Compound  Case  Theory  Remark  Result
first intermediate in the aqueous cleavage of the Si-O bond of Si(OH)3-OC2H5 (a cluster model of deposited SiO2) by HF2⁻  3 further explicit waters, etchant at 1 mol/L, associative path; at this point: adduct  B3LYP-D4/C-PCM  -  Si–O distance to the leaving group 1.740 Å; length of the new Si-F bond 1.765 Å; angle of the new bond relative to the bond to the leaving group 177 deg
first transition state in the aqueous cleavage of the Si-O bond of Si(OH)2-O in the ring Si(OH)2O(SiH2O)2 (a cluster model of strained SiO2) by H3PO4  3 further explicit waters, etchant at 1 mol/L, associative path; at this point: Si-O forms  B3LYP-D4/C-PCM  -  Si–O distance to the leaving group 1.674 Å; imaginary-mode frequency νi (magnitude) 121 1/cm; d(Si–O) of the forming bond 2.310 Å; forming bond–leaving group bond angle 179 deg
second intermediate in the aqueous cleavage of the Si-O bond of Si(OH)3-OSiH3 (a cluster model of SiO2) by HF with acetic acid  3 further explicit waters, etchant at 1 mol/L, its parts already together, associative path; at this point: adduct  B3LYP-D4/C-PCM  a structure keeps a stray imaginary mode  Si–O distance to the leaving group 1.652 Å; length of the new Si-F bond 1.706 Å; angle of the new bond relative to the bond to the leaving group 94 deg
the second transition state in the aqueous cleavage of the Si-O bond of Si(OH)2F-OSiH3 (a cluster model of SiO2) by HF  no further explicit waters, etchant at 1 mol/L, associative path; at this point: H transfer  B3LYP-D4/C-PCM  -  Si–O distance to the leaving group 1.832 Å; imaginary-mode frequency νi (magnitude) 1396 1/cm
second transition state in the aqueous cleavage of the Si-O bond of Si(OH)2F-OSiH3 (a cluster model of SiO2) by two HF  3 further explicit waters, etchant at 1 mol/L, its parts already together, associative path; at this point: 2 H transfers  B3LYP-D4/C-PCM  -  Si–O distance to the leaving group 1.659 Å; imaginary-mode frequency νi (magnitude) 338 1/cm
second transition state in the aqueous cleavage of the Si-O bond of SiF3-OB(OH)2 (a cluster model of borosilicate glass) by acid hydrolysis with H3O⁺  3 further explicit waters, etchant at 1 mol/L, associative path; at this point: Si-O forms  B3LYP-D4/C-PCM  -  Si–O distance to the leaving group 1.640 Å; imaginary-mode frequency νi (magnitude) 71 1/cm; d(Si–O) of the forming bond 3.091 Å; forming bond–leaving group bond angle 178 deg
third transition state in the aqueous cleavage of the Si-O bond of SiF3-OSO2OH (a cluster model of SiO2 in sulfuric acid) by F⁻  3 further explicit waters, etchant at 1 mol/L, associative path; at this point: 2 H transfers  B3LYP-D4/C-PCM  -  Si–O distance to the leaving group 1.877 Å; imaginary-mode frequency νi (magnitude) 634 1/cm
TS1 for aqueous H3PO4-assisted Si–O hydrolysis of the SiO2 model cluster SiF3-OSiH3  3 further explicit waters, etchant at 1 mol/L, associative path; at this point: Si-O forms  B3LYP-D4/C-PCM  -  Si–O distance to the leaving group 1.592 Å; imaginary-mode frequency νi (magnitude) 141 1/cm; d(Si–O) of the forming bond 2.256 Å; forming bond–leaving group bond angle 87 deg
third transition state in the aqueous cleavage of the Si-O bond of Si(OH)3-OPO(OH)2 (a cluster model of phosphosilicate glass) by acid hydrolysis with H3O⁺  3 further explicit waters, etchant at 1 mol/L, associative path; at this point: Si-O breaks  B3LYP-D4/C-PCM  -  Si–O distance to the leaving group 2.105 Å; imaginary-mode frequency νi (magnitude) 89 1/cm
second transition state in the aqueous cleavage of the Si-O bond of Si(OH)3-OH by acetic acid  3 further explicit waters, etchant at 1 mol/L, associative path; at this point: Si-O breaks  B3LYP-D4/C-PCM  -  Si–O distance to the leaving group 2.242 Å; imaginary-mode frequency νi (magnitude) 128 1/cm
first intermediate in the aqueous cleavage of the Si-O bond of SiF3-OSi(CH3)3 (a cluster model of a silylated oxide or low-k film) by OH⁻  3 further explicit waters, etchant at 1 mol/L, associative path; at this point: adduct  B3LYP-D4/C-PCM  -  Si–O distance to the leaving group 1.640 Å
transition state 2 for aqueous-phase rupture of the Si–O bond by H₂O with H3PO4 assistance in a Si(OH)F2-OSiH3 cluster representing SiO2  3 further explicit waters, etchant at 1 mol/L, associative path; at this point: H transfer  B3LYP-D4/C-PCM  -  Si–O distance to the leaving group 1.655 Å; imaginary-mode frequency νi (magnitude) 368 1/cm
first intermediate in the aqueous cleavage of the Si-O bond of Si(OH)2-O in the ring Si(OH)2O(SiH2O)2 (a cluster model of strained SiO2) by water  3 further explicit waters, in pure water, associative path; at this point: adduct  B3LYP-D4/C-PCM  -  Si–O distance to the leaving group 1.658 Å
second transition state in the aqueous cleavage of the Si-O bond of Si(OH)3-OGe(OH)3 (a cluster model of SiGe's oxide) by acid hydrolysis with H3O⁺  3 further explicit waters, etchant at 1 mol/L, associative path; at this point: H transfer  B3LYP-D4/C-PCM  -  Si–O distance to the leaving group 1.925 Å; imaginary-mode frequency νi (magnitude) 494 1/cm
third intermediate in the aqueous cleavage of the Si-O bond of SiF3-OAs(OH)2 (a cluster model of arsenic-doped oxide) by HF  3 further explicit waters, etchant at 1 mol/L, associative path; at this point: adduct  B3LYP-D4/C-PCM  -  Si–O distance to the leaving group 1.878 Å
second transition state in the aqueous cleavage of the Si-O bond of Si(OH)2-O in the ring Si(OH)2O(SiH2O)4 (a cluster model of SiO2) by H3PO4  3 further explicit waters, etchant at 1 mol/L, associative path; at this point: H transfer  B3LYP-D4/C-PCM  -  Si–O distance to the leaving group 1.848 Å; imaginary-mode frequency νi (magnitude) 560 1/cm
second intermediate in the aqueous cleavage of the Si-O bond of Si(NH2)2(OH)-OSiH3 (a cluster model of silicon oxynitride) by HF2⁻  3 further explicit waters, etchant at 1 mol/L, associative path; at this point: adduct  B3LYP-D4/C-PCM  -  Si–O distance to the leaving group 1.740 Å; length of the new Si-F bond 1.710 Å; angle of the new bond relative to the bond to the leaving group 172 deg
Si(OH)2F–OSiH3 in an aqueous environment  bond at the dash intact, prior to any attack  B3LYP-D4/C-PCM  -  Si–O distance to the leaving group 1.601 Å
transition state 2 of the aqueous-phase Si(OSiH3)(OH)2-OSiH3 + H3PO4 reaction (Si–O scission, cluster model of SiO2)  3 further explicit waters, etchant at 1 mol/L, associative path; at this point: H transfer  B3LYP-D4/C-PCM  -  Si–O distance to the leaving group 1.830 Å; imaginary-mode frequency νi (magnitude) 463 1/cm
second transition state in the aqueous cleavage of the Si-O bond of Si(OSiH3)3-OH (a cluster model of SiO2) by OH⁻  3 further explicit waters, etchant at 1 mol/L, associative path; at this point: Si-O breaks and 2 H transfers  B3LYP-D4/C-PCM  -  Si–O distance to the leaving group 2.114 Å; imaginary-mode frequency νi (magnitude) 202 1/cm
second transition state of attack by aqueous HF with H3O⁺ on the SiO2 model cluster Si(OH)3-OSiH3 (Si–O cleavage pathway)  3 further explicit waters, etchant at 1 mol/L, its parts already together, associative path; at this point: H transfer  B3LYP-D4/C-PCM  -  Si–O distance to the leaving group 1.827 Å; imaginary-mode frequency νi (magnitude) 512 1/cm
transition state 1 in the aqueous-phase Si–O scission of the SiO2 model cluster Si(OH)3-OSiH3 by HF  4 further explicit waters, etchant at 1 mol/L, associative path; at this point: Si-F forms  B3LYP-D4/C-PCM  -  Si–O distance to the leaving group 1.648 Å; imaginary-mode frequency νi (magnitude) 158 1/cm; d(Si–F) of the forming bond 2.269 Å; forming bond–leaving group bond angle 178 deg
second transition state in the aqueous cleavage of the Si-O bond of Si(OSiH3)2(CH3)-OSiH3 (a cluster model of a low-k organosilicate) by HF2⁻ with NH4⁺  3 further explicit waters, etchant at 1 mol/L, its parts already together, associative path; at this point: Si-O breaks and H transfer  B3LYP-D4/C-PCM  -  Si–O distance to the leaving group 2.127 Å; imaginary-mode frequency νi (magnitude) 64 1/cm
transition state of the gas-phase reaction Si(CH3)3(OCH3) + Si(OH)3(Si(OH)3) → Si(CH3)3(Si(OH)3) + Si(OH)3(OCH3)  singlet path; second reactant: a molecular model of an oxygen vacancy, which is an Si-Si bond; surface modeled: silica  ωB97X-D3(BJ)  -  r_Si–O (breaking bond) 1.79 Å; MBO of the breaking Si–O bond 0.69; breaking-bond distance r(Si–Si) 3.01 Å; Si-Si Mayer bond order (breaking bond) 0.35; Si···Si distance (forming bond) 3.18 Å; Mayer bond order for the newly forming silicon–silicon bond 0.28